According to r²SCAN, N substituting for O (site 2 of 5) in TaTi5O12 (C2/m) (1 in 24) has a substitution energy of 3.03 eV.

According to HSE, a Pd atom occupying a Ru lattice site in Mo2RuAl5 (P4/mmm, tetragonal) (sublattice concentration 1/4) (remark: doubtful: it includes the strain energy of another functional's geometry) has a substitution energy of -1.16 eV.

According to r2SCAN+rVV10, a Br atom occupying a Cl lattice site in cubic thallium manganese chloride (sublattice concentration 1/18) (remark: doubtful: it includes the strain energy of another functional's geometry) has a substitution energy of 0.45 eV.

At the r2SCAN+SOC level, Br substituting for S in Bi3Te2S (P-3m1) (1 in 6) (remark: doubtful: it includes the strain energy of another functional's geometry) shows a substitution energy of -0.68 eV.

According to PET-OMAD-S (machine-learned potential), a Cd atom occupying a Mg lattice site in Mg2LaPd (Cmcm, orthorhombic) (sublattice concentration 1/12) has a substitution energy of -0.42 eV.

At the optB88-vdW level, a N atom occupying an O lattice site (site 1 of 3) in CaSeO4 (calcium selenate) (Cmce, orthorhombic) (sublattice concentration 1/16) (remark: doubtful: it includes the strain energy of another functional's geometry) shows a substitution energy of 4.31 eV.

At the PET-OMat-S (machine-learned potential) level, a Sb atom occupying a vanadium lattice site in VRh3 (Pm-3m, cubic) (sublattice concentration 1/8) shows a substitution energy of 0.48 eV.

According to r²SCAN, a P atom occupying a S lattice site (site 3 of 5) in Zn7S5Te2 (P1, triclinic) (sublattice concentration 1/10) (remark: doubtful) has a substitution energy of 1.99 eV.